DFT results

formula	system	method	remark	result
gas-phase dissociation AlH3(OMe2) → AlH2(OMe2) + H	-	ωB97M-V//ωB97X-D3(BJ)	not checked against measurements	BDE at 0 K 3.83 eV
the gas-phase dissociative electron attachment e⁻ + ZrCl3(acac) → ZrCl3 + acac⁻	acac: acetylacetonato	r²SCAN-D4//ωB97X-D3(BJ)	not checked against measurements	0 K thermochemical threshold energy 2.40 eV
the reaction SiHN(C(CH3)(NCH3))(CH3)* → SiN(C(CH3)(NCH3))(CH3)* + H* on Ni(111)	-	RPBE//rev-vdW-DF2	-	Ea from the adsorbed reactant 0.85 eV
pyrrole adsorbed on Mo(110), with half a layer of O in threefold hollows (2×1)	coverage 0.89 per nm², intact	r²SCAN+rVV10	-	shortest C-Mo bond length between adsorbate and surface 2.78 Å; min. d(H···O), H-bond with the adsorbed molecule's N-H as the donor 2.22 Å; largest C-C bond length change upon adsorption 0.027 Å; largest change in carbon-nitrogen bond length on adsorption 0.014 Å
the gas-phase protolysis TiI4 + CH3OH → Ti(CH3O)I3 + HI	-	ωB97X-D3(BJ)	-	Ti–I interatomic distance for the bond that reacts in the first reactant 2.49 Å; Mayer's bond order for the reacting titanium-iodine bond in the first-listed reactant 1.33; first reactant's Hirshfeld charge on titanium 0.17 e; bond distance d(H–O) (reactant 2, reacting bond) 0.96 Å; BO_Mayer(H–O) of the reacting bond in reactant 2 0.98
Mo on Se's site beside a vacancy of Se across the layer in free-standing monolayer 2H-MoSe2	-	dielectric-dependent range-separated hybrid r²SCAN	the defect holds the carrier little better than the perfect sheet does; such values missed their lab check	trap level Et − Ev (−/2−) 2.63 eV; trap depth Ec − Et (−/2−) -0.20 eV; CTL (-1/-2) w.r.t. vacuum -3.35 eV
Si(111) with a full top-site Cl termination (one Cl per top Si atom) after adsorbing 1.7 Cl per nm²	reaction Cl(g) → Cl(surface), 1.15 nm² cell	rev-vdW-DF2//r²SCAN+rVV10	r2SCAN+rVV10 missed its lab check on metals; a rebuilt layer, which a real surface needn't reach	coverage-averaged reaction energy, 0 → this coverage -1.83 eV
isolated neutral W–Pb diatomic system	lowest electronic state found, head-on collision, by centre-of-mass energy	scalar-relativistic CCSD(T)	not checked against measurements; lacks spin-orbit coupling, which matters here	minimum approach distance at an energy of 30 eV 1.582 Å; minimum approach distance at an energy of 100 eV 1.294 Å